DFT results

According to r2SCAN meta-GGA, NaCrAsO (Pmma) has an average partial charge on sodium by Bader partitioning of 0.84 e, an average partial charge on chromium by Bader partitioning of 1.36 e, an average partial charge on arsenic by Bader partitioning of -0.99 e and an average partial charge on oxygen by Bader partitioning of -1.22 e. At the r2SCAN meta-GGA level, CaAg₄Al₄ (I4/m) shows an optical reflectivity R at 450 nm of 59 %, an optical reflectivity R at 550 nm of 64 %, an optical reflectivity R at 633 nm of 62 % and an optical reflectivity R at 650 nm of 62 %.